Calculated properties

orthorhombic Hf0.5Zr0.5O2 between TiN(111) electrodes with 5.6 more O per nm², Mg on Hf's site (3.0 Å into the orthorhombic Hf0.5Zr0.5O2 from the electrode's outer plane that the polarization points towards; nearest its centre are Mg at 0.0 Å, O at 2.0 Å and O at 2.1 Å) in a stack | PBEsol on r²SCAN geometries (remark: atoms' shifts narrowly missed their lab check; one small model of the interface; the oxide has a head-to-head domain wall) | defect-induced initial-state Ti 2p core-level shift for one atom 3.1 Å from the defect center 0.18 eV | defect-induced initial-state Zr 3d core-level shift for one atom 3.1 Å from the defect center -0.36 eV | initial-state ΔBE(Zr 3d) due to the defect (single atom, lower ΔBE of 2 site types 3.2 Å from defect center) -0.38 eV | defect-induced Zr 3d XPS binding energy shift in the initial-state approximation for the one atom of the higher-valued of 2 types located 3.2 Å from the center of the defect -0.25 eV | defect-induced initial-state Hf 4f core-level shift for one atom 3.4 Å from the defect center -0.16 eV | defect-induced initial-state Zr 3d core-level shift for one atom 3.4 Å from the defect center -0.18 eV